First-principles data

Compound & Symmetry & Functional & Remark & Result \\
\hline
triclinic CuPt$_{3}$S$_{4}$O$_{16}$ & P$\bar{1}$ & DFT (r2SCAN) & the magnetic order is undecided & net magnetic moment μ 0.04 μB per atom \\
hexagonal Sn$_{4}$Ti$_{6}$Hf & P6$_{3}$/mmc & DFT (r2SCAN) & - & mass per unit volume 7.23 g/cm3; energy above the convex hull of competing phases 97 meV atom⁻¹; cohesive energy (E$_{coh}$) 4.63 eV atom⁻¹; density of states at the Fermi level 0.53 per eV per atom \\